Computed values

Task: estimate the PBE+U result for CaV2O4 (space group Pnma, no. 62).
Answer: largest single-site spin moment (m_max) 1.900 Bohr magnetons
When it is measured, the ordered moment is 1 μB (orthorhombic, for V, 4.2 K).

Task: estimate the PBE+U result for AgCoV3O8 (space group Cm, no. 8).
Answer: magnetic moment per atom 0.39 Bohr magnetons per atom

Q: What does SevenNet-0 (machine-learned potential) give for Fe2CoNi (space group Pmm2, no. 25)?
A: The incompressibility is 153 GPa.

Q: What does GFN1-xTB (tight binding) give for TaSnSi8C10 (space group R3m, no. 160)?
A: The density of states within about 0.4 eV of the Fermi energy is 0.157 states/eV per atom.

Task: estimate the GFN1-xTB (tight binding) result for Ga6SbAs5 (space group P3m1, no. 156).
Answer: frequency of the lowest Γ-point optical mode (negative values denote imaginary frequencies) 24.70 cm-1

Q: What does PBE give for V6Mo6Fe (space group R-3m, no. 166)?
A: The magnetic moment per atom is 0.00 Bohr magnetons per atom.

Task: estimate the r2SCAN result for LuBaPI2 (space group P-6m2) (at 6 GPa).
Answer: harmonic average of the effective mass of holes over crystal directions 0.254 m_e

Q: What does LDA (VWN) give for MnP-type IrSi?
A: The density of states within about 0.2 eV of the Fermi energy is 0.414 states/eV per atom.

Q: What does CHGNet 0.3.0 (machine-learned potential) give for Hf2TiTaO8 (space group P2)?
A: The incompressibility is 148 GPa.

Q: What does revTPSS give for ScBiFe2O6 (space group R3, no. 146)?
A: The calculated bandgap energy is 1.17 eV.

Q: What does GLLB-SC give for HfZrO4 (space group Pc, no. 7) (-1.5% biaxial strain in the (001) plane) (remark: doubtful)?
A: The harmonic average of the effective mass of holes over crystal directions is 1.425 m_e.

Q: What does PET-MAD-S 1.6 (machine-learned potential) give for TaTiW2 (space group Pmmm, no. 47) (remark: without LO-TO splitting)?
A: The maximum zone-center phonon frequency (no LO-TO splitting) is 259 cm-1.

Q: What does PBEsol give for EuBaTi2O6 (space group P4/mmm, no. 123) (remark: doubtful)?
A: The density of states within about 0.2 eV of the Fermi energy is 0.663 states/eV per atom and the spin polarization near E_F is 71.66 %.

Q: What does r2SCAN give for Si3Ge5 (space group Pmm2)?
A: The frequency of the lowest Γ-point optical mode (negative values denote imaginary frequencies) is 87.40 cm-1.

Q: What does PBEsol give for CsGaOTe (space group Pmm2, no. 25)?
A: The heat of formation is -1.02 eV/atom.

Task: estimate the MACE-MPA-0 (machine-learned potential) result for Cu12Sn3Sb (space group Pmm2, no. 25).
Answer: heat of formation 0.02 eV/atom